SiH2SiH2/RuSi(110) (CsCl-type, Ru/Si-terminated)
functional: RPBE//rev-vdW-DF2
remark: the same calculation in rev-vdW-DF2 missed its lab check; a bond is so stretched that an adsorbate may be little more than its pieces
formation energy with SiH4(g) and H2(g) as reference states: -1.07 eV

Ta-doped 2H-MoS2 (P63/mmc) with 2% of Mo sites substituted (3.7×10²⁰ cm⁻³), bulk layered crystal, periodic array of neutral dopants, at the undoped r2SCAN+rVV10 lattice, no spin-orbit coupling
functional: r2SCAN on r2SCAN+rVV10 geometries
remark: not checked against measurements
ε_v − ε_F for the undoped host with a jellium background at matched hole concentration: 0.240 eV

interstitial O in amorphous InGaZnO4 of low density (5.53 g/cm³), at a site where it rests at charge 0 as a peroxide ion, with O bonded to Ga at 1.87 Å, Zn at 1.95 Å, and O bonded to Zn at 1.96 Å, Zn at 2.19 Å
functional: HSE06
remark: a learned potential made the glass; not checked against measurements, and a related check on crystals missed; a single hole may be bound too weakly; one site in one model; includes a lasting rearrangement of the glass
effective electron correlation energy (U): 0.24 eV

reaction Ni(EtCp)2(g) + 3 Al(N(CH3)2)3(g) → NiAl3(s) + 2 cyclo[C(CHCH3)CHCHCHCH](g) + 9 CH3NCH2(g) + 11/2 H2(g)
functional: ωB97M(2) with measured sublimation enthalpies and rev-vdW-DF2's formation energy of the solid
remark: the same calculation in ωB97M-V missed its lab check
enthalpy change of the reaction at 298 K: 13.48 eV

Ti(OH)3-OSi(OH)3 + OH⁻ reaction in water (Ti–O bond breaking, Ti silicate cluster model), 3 further explicit waters, etchant at 1 mol/L, hydrolysis
functional: ωB97M-V/C-PCM//B3LYP-D4
remark: this method missed its lab check; the change with temperature is unreliable; the vibrations don't confirm a saddle; the metal has fewer neighbors than in many solids, so may react far more easily than its film; the metal may hold too few waters; ωB97M-V's barriers on metals are below measured ones; forms with a further bridge, which can be much lower, were left out
log10 of the Eyring rate constant per bond (s⁻¹) at 80 °C and 1 M etchant: 6.3

one CO2 molecule on free-standing pristine hexagonal bilayer SiO2, in its well within the opening
functional: r2SCAN+rVV10
maximum displacement of the membrane atoms: 0.06 Å
net magnetic moment: 0.00 μ_B

an O vacancy in amorphous In-Ga-Zn oxide (In:Ga:Zn = 1:3:6), 154-atom sample no. 3, Fermi level at the conduction band minimum, against ½O2
functional: HISS
remark: a learned potential made the glass; not checked against measurements
E_form (q = +2, most stable site): 4.21 eV
E_form (q = 0, most stable site): 3.18 eV

gaseous ZrCl3(OiPr), name: trichloro(isopropoxo)zirconium
functional: B2GP-PLYP-D3(BJ)//ωB97X-D3(BJ)
remark: not checked against measurements
vertical ionisation energy (VIE): 11.13 eV
adiabatic ionization energy (AIE): 10.15 eV
vertical electron affinity (VEA): 0.06 eV
adiabatic electron affinity: 0.86 eV
first VDE of the corresponding monoanion: 1.74 eV

gas-phase dissociative ionization e⁻ + TiCpMe3 → TiMe3 + Cp⁺ + 2 e⁻
functional: r2SCAN-D4//ωB97X-D3(BJ)
remark: not checked against measurements
thermodynamic threshold energy at 0 K: 11.92 eV

CH2C(OH)CHCO(a) → CH2C(O)CHCO(a) + H(a) on the Rh(111) facet
functional: rev-vdW-DF2
remark: this method missed its lab check
E_TS − E_IS, with the adsorbed reactant as initial state: 0.58 eV
saddle-point energy with respect to the gaseous reactant: -2.49 eV

H2S adsorbed on hydroxylated monoclinic ZrO2(-111), with 2.3 terminal OH, 2.3 bridging OH and 2.3 H2O per nm², coverage 0.75 per nm², intact
functional: r2SCAN+rVV10
surface deformation energy: 0.11 eV
deformation energy of the adsorbate: 0.00 eV
interaction energy between the distorted adsorbate and distorted surface: -0.79 eV
non-local van der Waals contribution to the adsorption energy: -0.19 eV
ΔZPE of adsorption: 0.08 eV
highest harmonic vibrational frequency of the adsorbate: 2681 cm^-1

W-doped polar orthorhombic (Pca2_1) Hf0.5Zr0.5O2 with W on 6.25% of the cation sites and compensating vacancies on 3.12% of the cation sites, stress-free, one quasi-random Zr15Hf14W2O64 cell, uniform polarization reversal with the polar and spacer layers swapping roles
functional: LDA
remark: not checked against measurements
energy difference between the reversed and initial states at fixed dopant positions: 8.2 meV per formula unit
P_sp (half the switching charge along c): 59.6 μC cm⁻²

amorphous multicomponent oxide with In, Ga and Zn cations in a mole ratio of 3:1:2, Zn atom (bonded to 4 O; 3.30 Å from the defect) at interstitial H (charge -1; as H on metal; nearest metals Ga at 1.6 Å, Zn at 2.1 Å, In at 3.1 Å, Zn at 3.2 Å and In at 3.3 Å)
functional: r2SCAN
remark: not checked against measurements; a learned potential made the glass; usually not the lowest form at this charge; includes a lasting rearrangement of the glass; without the cell's charged background, about 0.2 eV higher per unit of positive charge; with the core hole its sign may differ
Zn 1s binding energy shift without final-state effects, relative to the Zn average in the defect-free film: -0.59 eV
ΔE_B(Zn 1s, initial state) with respect to the same site in the defect-free cell: 0.04 eV

aqueous conversion of [Zr(HPO4)(OH)3(H2O)2]⁻ (octahedral, singlet, ligand bound by 1 phosphoryl O, protonated at phosphoryl O) to [Zr(H2PO4)(OH)4(H2O)]⁻ (octahedral, singlet, ligand bound by 1 phosphoryl O, protonated at phosphoryl O ×2), balanced by liquid water; ligand, in any protonation state: phosphate
functional: ωB97M-V/SMD//B3LYP-D4 with 12 explicit outer waters and a learned potential's vibrations
remark: not checked against measurements; unsure by about 10 kJ/mol
standard Gibbs free energy change at 25 °C: 22.0 kJ/mol

the gas-phase dissociative ionization e⁻ + InMe2Cl → InMeCl + CH3⁺ + 2 e⁻
functional: ωB97M-V//ωB97X-D3(BJ)
remark: not checked against measurements
thermodynamic threshold energy at 0 K: 12.44 eV

hydroxyl-covered (0001) face of alpha-Al2O3 bearing 15.3 bridged OH groups per square nanometre, N atom (bonded to H, and to O of the surface; accepting 2 H bonds from O) of intact adsorbed NH, coverage 0.73 per nm²
functional: HSE06 ΔSCF on r2SCAN+rVV10 geometries
remark: not checked against measurements; at best metastable, as a reacted form is lower; less sure, as electrons probably drifted into a level that the hole pulls down
ΔE_B(N 1s) relative to N bound to 3 H in NH3(g): -3.23 eV

diamond cubic silicon in Fd-3m, cubic, silicon self-interstitial (Si_i), charge -1, spin 1/2, about C2v symmetry, nucleus: Si with 4 Si at 2.29 to 2.46 Å, part of the defect and with the most spin, mean of 2 alike
functional: HSE06
remark: probably depends on the cell's size; sensitive to the k-mesh
spin-up minus spin-down electron count in the atom's Voronoi cell: 0.135 electrons
site-projected net spin of s character (PAW sphere): 0.003 electrons
integrated p spin density inside the atomic PAW sphere: 0.051 electrons
d contribution to the site's PAW-sphere spin magnetisation: 0.001 electrons

isolated slab of 6 cation layers cleaved from bulk rutile SnO2 (P42/mnm) along the (101) plane, in-plane lattice relaxed, with areas as cut, bare
functional: PBEsol on r2SCAN+rVV10 geometries
remark: not checked against measurements
specific surface energy (mean of both faces): 1.54 J m⁻²
E − E_bulk(rutile, P42/mnm): 437.0 meV per cation
vacuum-level difference ΔE_vac between the two sides (absolute value): 0.00 eV

antiperovskite Y3TlC in Pm-3m, cubic, r2SCAN structure
functional: LAK
remark: its Fermi surface is small, so slight doping could change this greatly
ρ₀ × λ, isotropic constant electron mean free path: 307 ×10⁻¹⁶ Ω m²

He + Rh system (two neutral atoms in free space), lowest electronic state found
functional: scalar-relativistic r2SCAN
energy separation of the two lowest-lying electronic configurations found at an internuclear distance of 2.8 Å: 0.02 eV

W(110) (clean surface), reaction MoCl5 → MoCl5* (between the inhibitors) at a full inhibitor layer of iodoethane (bound by EtI → C2H4* + I* + ½ H2; 2.7 per nm²), 1.48 nm² cell
functional: rev-vdW-DF2//r2SCAN+rVV10
remark: not checked against measurements; the inhibitors move aside, over an unknown barrier; the top may be a constrained point on the way into the layer
transition-state energy referenced to the reactants at infinite separation: -1.23 eV

gaseous ZrCl3(NCO), name: trichloro(isocyanato)zirconium
functional: ωB97X-D3(BJ)
zero-point vibrational energy: 0.467 eV
smallest harmonic wavenumber: 27 cm^-1
largest harmonic wavenumber: 2339 cm^-1

gaseous SiCpF⁻, doublet, rearranged, anion of: (cyclopentadienyl)fluorosilicon
functional: ωB97X-D3(BJ)
remark: the ion is at best metastable
Hirshfeld charge q(Si): -0.18 e
Hirshfeld charge q(F): -0.29 e
Hirshfeld atomic spin population of silicon: 0.79
Hirshfeld atomic spin population of fluorine: 0.06

elementary step CH3C(CH2)NH2* + * → CH3C(CH)NH2* + H* on CoSi2(111) with Si termination
functional: optB88-vdW//rev-vdW-DF2
remark: not checked against measurements
reaction energy at infinite separation of the adsorbed species: -0.02 eV